Formula; Symmetry; System; Method; Remark; Result
gas-phase DEA channel Ge(OH) + e⁻ → Ge⁻ + OH; -; -; CCSD(T)//ωB97X-D3(BJ); not checked against measurements; thermodynamic threshold energy at 0 K 2.93 eV
bare W(110); -; "reaction HfCp2Me2 → Hf(C5H5)2Me* + Me* (HfCp2Me2 = bis(cyclopentadienyl)dimethylhafnium) at a full inhibitor layer of aniline (bound by aniline → C6H6N* + ½ H2; 2.0 per nm²), 1.48 nm² cell, gas at 10 Pa"; transition-state theory on r²SCAN+rVV10; "not checked against measurements; from a constrained structure, not a true saddle; with estimated vibrations"; "log10 A (s⁻¹), reaction from the adsorbed state, 250 °C 10.0; log10 k_fwd (k_fwd in s⁻¹, adsorbed reactant) at 250 °C -3.0"
amorphous In-Ga-Zn-O (In:Ga:Zn = 1:4:1); -; O atom (bonded to 1 In and 2 Ga at 1.96 to 2.22 Å), pristine structure from quench run 1; HSE06 on r²SCAN geometries; "such values missed their lab check; a learned potential made the glass"; NQCC C_Q for ¹⁷O 4.36 MHz
gas-phase reaction ZnH(NiPr2) → ZnH(NHiPr) + propene; -; -; CCSD(T)//PBE0-D3(BJ); not checked against measurements; enthalpy of activation at 298 K (one step) 261.0 kJ mol⁻¹
SiHI3 adsorbed on Si-terminated TiSi(210) (axes b < c < a); -; -; RPBE//rev-vdW-DF2; "the same calculation in rev-vdW-DF2 missed its lab check; an adsorbate has partly split; some starts fell apart, so it may be short-lived"; "chemisorption or physisorption energy (negative if bound) -0.49 eV; formation energy relative to HI(g), SiH₄(g) and H₂(g) -2.30 eV"
a Ge dangling bond (backed by two Ge and one Si) near the interface of SiO2 on relaxed Si0.25Ge0.75(001); -; 0.5 Å into the Si0.25Ge0.75 from interface 2, total charge +1, reaction: Ge-H + H in a bond of the channel → bare Ge + H2; HSE06 + transition-state theory with a kT/h prefactor; "one path at one site in one model; this method missed its lab check"; "lg(k_f/s⁻¹), ZPE-corrected, at 125 °C -3.8; lg(k_f/s⁻¹), ZPE-corrected, at 400 °C 3.3; log10 of the reverse-reaction rate per second with zero-point vibrational energy correction, 125 °C 4.8; log10 of the reverse-reaction rate per second with zero-point vibrational energy correction, 400 °C 8.3"
beta-gallium oxide; -; Cᵢ defect, spin magnetic moments of 0 and 1 μB in charge states 0 and -1, respectively, metastable in charge state 0; HSE; -; "mass-weighted atomic displacement between the relaxed 0 and -1 charge states 7.78 amu^½ Å; peak atomic displacement for the 0/-1 charge-state pair 1.33 angstrom"
gas-phase ion-pair formation e⁻ + AcOtBu → (CH3)3COC(O)CH2⁺ (rearranged) + H⁻ + e⁻; -; parent molecule: tert-butyl acetate; r²SCAN-D4//ωB97X-D3(BJ); not checked against measurements; thermodynamic threshold energy at 0 K 11.23 eV
hydroxylated monoclinic HfO₂(1̄11) surface (2.3 terminal OH/nm², 2.3 bridging OH/nm²); -; "O atom (bonded to C, and to Hf of the surface; O-C 1.18 Å, O-surface Hf 2.43 Å) of intact adsorbed CoCp(CO)2, 0.76 nm⁻² coverage"; PBEsol ΔSCF on r²SCAN+rVV10 geometries; "its lab check passed, but had no case like this; a bond of the surface opens; less sure, as electrons probably drifted into a level that the hole pulls down"; "oxygen 1s ionisation energy referred to the adsorbate-free surface's vacuum level after calibration against a single measured line 538.10 eV; ΔE_B(O 1s) relative to the substrate line 2.75 eV"
attack of OH⁻ on Si(CH₂SiH₃)₂F-CH₂SiH₃ (a cluster representing SiC or SiCO) with Si–C cleavage in water; -; 3 additional explicit water molecules, 1 M etchant, associative mechanism; LC-ωPBE-D3(BJ)/SMD//B3LYP-D4; this method missed its lab check; "activation free energy at 25 °C (largest rise from the reactants or any earlier minimum) 119.8 kJ mol⁻¹; lg(k/s⁻¹) per bond from Eyring theory at 25 °C and c(etchant) = 1 mol/L -8.2"
Ga dangling bond (backed by three N) with added H near the interface of SiO2 on the polar faces of GaN; -; depth 0.7 Å in the GaN, Ga-polar (0001) face against SiO₂, interface 1; HSE; one site in one model; net spin moment of the cell at charge 0 0.00 μB
an isolated pair of neutral O and Rb atoms; -; lowest electronic state found, relative to the separate atoms; scalar-relativistic CCSD(T); not checked against measurements; "V(r = 0.15 Å) 9845.4 eV; V(r = 0.2 Å) 5727.9 eV; V(r = 0.25 Å) 3692.1 eV; V(r = 0.3 Å) 2443.0 eV; V(r = 0.35 Å) 1665.8 eV; V(r = 0.4 Å) 1171.7 eV"
amorphous In-Ga-Zn-O (In:Ga:Zn = 5:1:6); -; "In atom (bonded to 7 O; 3.93 Å from the defect) at an O vacancy (charge +2; the missing O was bonded to 1 In and 3 Zn; nearest metals Zn at 2.0 Å, In at 2.3 Å, Zn at 2.4 Å, Zn at 2.5 Å and In at 3.6 Å)"; r²SCAN; "not checked against measurements; a learned potential made the glass; without the cell's charged background, about 0.2 eV higher per unit of positive charge; with the core hole its sign may differ"; "In 1s binding energy shift without final-state effects, relative to the In average in the defect-free film 0.22 eV; initial-state In 1s core-level binding energy shift relative to the same atom in the defect-free structure 0.20 eV"
CaIrSi₃; No. 107; r2SCAN-optimized geometry; r²SCAN + Boltzmann transport with a constant mean free path; this method missed its lab check; "normal Hall coefficient at 295 K (low field along a, negative for n-type conduction) 3.09 ×10⁻¹⁰ m³/C; initial slope dρ_H/dB of the ordinary Hall resistivity at 295 K for B ∥ c (negative if electron-like) -0.050 ×10⁻¹⁰ m³/C; ordinary R_H at 295 K (low-field limit, directional average, negative if electron-like) 2.04 ×10⁻¹⁰ m³/C"
bare, unpassivated amorphous InGaZnO₄; -; "surface Zn atom (bonded to 3 O, and to Cl of the adsorbate; 1.7 Å below the adsorbate-free surface's top heavy atom) beside reacted SiCl4 (split into Cl3Si (on O and Zn) and Cl (on Ga)), 0.86 nm⁻² coverage"; HSE06 ΔSCF on r²SCAN+rVV10 geometries; "its lab check passed, but had no case like this; one small patch, and a learned potential made the glass; its calibration, in a metal, may not carry over; other products may be lower"; zinc 2p3/2 ionisation energy referred to the adsorbate-free surface's vacuum level after calibration against a single measured line 1027.78 eV
(111) face of germanium with one hydrogen atom chemisorbed on each outermost atom; -; loss peak (mostly the Ge-H stretch of GeH bonded to three Ge) in the infrared difference spectrum (after less before, reacting groups only, field normal to the surface, 20 cm-1 line width) of the step Ge-H* + HfCl4 → Ge-HfCl3* + HCl, 1.2 nm² surface cell; r²SCAN+rVV10; the product may have lower forms; vibrational frequency in the harmonic approximation 2042 cm-1
dissociation of adsorbed Al(N(CH₃)₂)Cl₂ into adsorbed AlCl₂ and adsorbed N(CH₃)₂ on Al/Rh-terminated RhAl(110); -; -; rev-vdW-DF2; this method missed its lab check; "barrier height from the adsorbed reactant to the transition state 0.71 eV; transition-state energy relative to the gas-phase reactant -1.66 eV"
the aqueous reaction H3PO4 + Ga(OH)2(PH2)(H2O) → P(O)(OH)2(OGa(OH)2(H2O)) + PH3; -; undissociated molecules at 1 mol/L in pure water, no explicit solvent; PBE0-D3(BJ)/SMD//B3LYP-D4; checked against only a few measurements; Δ_rG(25 °C) -47.9 kJ mol⁻¹
zirconium silicate (ZrSiO₄); No. 141; N_O defect, charge 0, spin 1/2, about Cs symmetry, nucleus: O with 1 Si at 1.62 Å and 2 Zr at 2.13 to 2.27 Å, 2.81 Å from the atom with the most spin, mean of 2 alike; HSE; the sign means little, as η is near 1; "C_Q(¹⁷O) -2.65 MHz; quadrupolar asymmetry parameter η_Q 0.95"
the reaction CH3CHCH2* → CH2CHCH2* + H* on Rh(111) precovered with 4.0 CH3C per nm²; -; 1.01 nm² cell; harmonic transition-state theory on r²SCAN+rVV10//rev-vdW-DF2; "the same calculation in rev-vdW-DF2 missed its lab check on clean surfaces' barriers; the slab's lower magnetic state isn't used"; "log₁₀ of the forward rate constant k_f (s⁻¹) at 200 °C 9.9; log₁₀ of the forward rate constant k_f (s⁻¹) at 300 °C 10.4; log₁₀ of the forward rate constant k_f (s⁻¹) at 400 °C 10.7; base-10 logarithm of the per-site reverse rate constant in s⁻¹ at 300 °C and unit coverages 4.6"
aqueous [Cu(C3H6NO2)(H2O)]; -; "linear, singlet, ligand bound by 1 amine N; ligand, in any protonation state: β-alaninate"; B3LYP-D4/C-PCM with 12 explicit outer waters; -; "average Cu–N(amine) bond length 1.925 angstrom; mean Cu–O(H2O) bond length 1.918 angstrom; number of hydrogen bonds accepted from the solute by outer-shell water molecules 4; n_HB accepted from outer-shell waters 4"
O adsorbed on clean Cu(110), coverage 1.4 nm⁻²; -; reaction 1/2 O2(g) → O(surface), 0.72 nm² supercell; rev-vdW-DF2//r²SCAN+rVV10; r2SCAN+rVV10 missed its lab check; mean ΔE_rxn from zero up to this coverage -1.65 eV
gas-phase dissociative ionization e⁻ + AsH2(SiMe3) → AsH(SiMe3)⁺ (rearranged) + H + 2 e⁻; -; -; CCSD(T)//ωB97X-D3(BJ); not checked against measurements; thermodynamic threshold energy at 0 K 10.61 eV
isolated slab with 6 metal-atom layers built from bulk ferroelectric Pca21 Hf₀.₅Zr₀.₅O₂ in the (010) orientation; -; polar c axis, alternating Hf/Zr planes, 2 × (O → 2 F) per 27 Å² surface cell on each side; r²SCAN+rVV10; "not checked against measurements; it may have no barrier to the lower form; only metastable"; "tensile surface stress along the 5.06 Å in-plane lattice vector (compression negative) 0.96 N/m; surface stress τ transverse to the 5.06 Å unit-cell edge (τ > 0 tensile) 2.01 N/m; shear surface stress along the 5.06 Å cell edge (absolute value) 0.02 N/m"
clean (001) surface of C54-TiSi₂; -; "MoO2Cl2 adsorbed on a full inhibitor layer of trimethoxy(propyl)silane (bound by Si(nPr)(OMe)3 → SiC5H13O2* + CH3O*; 1.3 per nm²), surface cell area 1.57 nm²"; r²SCAN+rVV10; "not checked against measurements; includes a rearrangement of the surface; the slab has a lower form"; molecular adsorption energy (negative if bound) -4.86 eV
scandium trialuminide (Al₃Sc); No. 221; Hᵢ defect, another low-energy site, H with 3 Al and 1 Sc neighbors, 1.72 Å from the nearest ideal Al lattice position; PBEsol on rescaled r²SCAN geometries; not checked against measurements; ZPE-uncorrected site energy measured from the r2SCAN-preferred hydrogen site (coordination of 2 Al and 2 Sc) 0.06 eV
bare monoclinic WO3(001); -; ordered monolayer of the thiol C11H24S (R-SH → RS* + H*, R = undecyl, H* on a surface anion); BEEF-vdW on rev-vdW-DF2 geometries; "this kind of calculation missed its lab check; at one density or more, protons moved, so the layer isn't quite the equation's product"; grafting density that minimizes the energy per molecule (candidates 1.84 and 3.69) 3.69 molecules/nm²
amorphous In-Ga oxide (In:Ga = 1:1); -; In atom (bonded to 6 O at 2.11 to 2.24 Å), defect-free, quenched sample 2; HSE06 on r²SCAN geometries; "such values missed their lab check, which had only other elements; a learned potential made the glass"; nuclear quadrupole interaction constant C_Q(¹¹⁵In) -111 MHz
4H-silicon carbide; -; As_Si–Fᵢ, charge-state-specific ground-state geometry; r²SCAN; "the pair may not be bound; not checked against measurements"; "transition level ε(2+/0) measured from the VBM 0.08 eV; rate of change with pressure of E_T − E_V for the (+2/0) level -5 meV/GPa; linear pressure coefficient of E_CBM − ε(+2/0) 8 meV/GPa"
single Hf atom on freestanding 1H-WS₂ monolayer with two adjacent S vacancies in the top S layer; -; activated state for permeation through the membrane; r²SCAN+rVV10; -; "height above the mid-plane of the sheet 0.42 angstrom; atoms-in-molecules (AIM) charge on Hf 1.35 e; m_Hirshfeld(Hf) 0.00 μB; total spin magnetic moment 0 μB; shortest Hf-S distance 2.46 angstrom; shortest Hf-W distance 2.52 angstrom"
isolated Ru adatom on Ta(110) with 0.25 ML of Ru substituted into the surface layer; -; -; r²SCAN+rVV10; "this method missed its lab check on metal adatoms; the added element's arrangement is assumed"; adatom adsorption energy E_ads (gas-phase atom as zero, negative if bound) -6.321 eV
methyl-functionalized amorphous SiO₂ (model of SiOCH) with 2.8 Si-CH₃/nm² and 1.4 OH/nm²; -; "reaction O-H* + Ru(tmm)(CO)3 → O-Ru(CO)3(tmm·H)* (Ru(tmm)(CO)3 = tricarbonyl(trimethylenemethane)ruthenium) at a full inhibitor layer of butyltrihydroxysilane (bound by Si(nBu)(OH)3 → SiC4H11O3* + H*; 2.8 per nm²), cell footprint 1.45 nm², gas pressure set to 10 Pa"; transition-state theory on HSE06-D3(BJ)//r²SCAN+rVV10; "not checked against measurements; from a constrained structure, not a true saddle; one patch of a glass that a learned potential made; the slab may have a lower form; the true top may be higher; with estimated vibrations"; log10 k_fwd (k_fwd in s⁻¹, adsorbed reactant) at 250 °C -9.4